DFT results

CuP$_2$ [P2$_1$/c, #14], neutral phosphorus self-interstitial (P$_{i}$), 24-atom supercell, Cu-rich conditions; LDA; defect formation energy 3.0 eV
AlGa$_4$InSb$_6$ [Pm, #6], neutral indium antisite on the gallium site (In$_{Ga}$) (site 1 of 4), 24-atom simulation cell, with respect to the elemental phases; vdW-DF (remark: doubtful: it includes the strain energy of another functional's geometry); defect formation energy 0.5 eV
Zn$_3$Be$_2$SSe$_4$ [Cm, #8], neutral sulfur self-interstitial (S$_{i}$), 30-atom simulation cell, with respect to the elemental phases; SevenNet-l3i5 (machine-learned potential); defect formation energy 1.2 eV
AlGa$_2$P$_3$ [Cm, #8], neutral vacancy on the phosphorus sublattice (V$_{P}$) (site 4 of 6), 36-atom simulation cell, with respect to the elemental phases; LDA (remark: doubtful: it includes the strain energy of another functional's geometry); defect formation energy 3.9 eV
Y2Fe3Al [P63/mmc], neutral Al vacancy, 36-atom cell, from the pure elements; PET-OMat-S (machine-learned potential); defect formation energy 2.6 eV
WTaZr$_3$C$_5$ [Cm, #8], neutral tantalum antisite on the zirconium site (Ta$_{Zr}$) (site 3 of 3), 30-atom simulation cell, with respect to the elemental phases; r2SCAN; defect formation energy 0.5 eV
Sr6N2OF3 [C2/m], neutral Cu interstitial, 36-atom cell, from the pure elements; r2SCAN; defect formation energy 2.4 eV
HfZrSe3Te [C2/m], neutral Hf-on-Zr antisite (next to 6 Se), 36-atom cell, from the pure elements; r²SCAN+D3(BJ); defect formation energy 0.1 eV
PdRhLa$_4$ [P4/mcc, #124], neutral vacancy on the lanthanum sublattice (V$_{La}$), 24-atom simulation cell, with respect to the elemental phases; HSE06 (remark: doubtful: it includes the strain energy of another functional's geometry); defect formation energy 1.1 eV
ordered Ta$_{2.5}$Nb$_{1.5}$CN [P3m1, #156], neutral vacancy on the nitrogen sublattice (V$_{N}$) (next to 6 Ta), 48-atom simulation cell, with respect to the elemental phases; HSE06 (remark: doubtful: it includes the strain energy of another functional's geometry); defect formation energy 3.3 eV
MoTiGe$_4$ [C2/m, #12], neutral vacancy on the molybdenum sublattice (V$_{Mo}$), 36-atom simulation cell, with respect to the elemental phases; LDA (remark: doubtful: it includes the strain energy of another functional's geometry); defect formation energy 2.9 eV
In3GaAs4 [P3m1], neutral In vacancy (site 2 of 3), 32-atom cell, from the pure elements; r2SCAN (remark: doubtful); defect formation energy 3.7 eV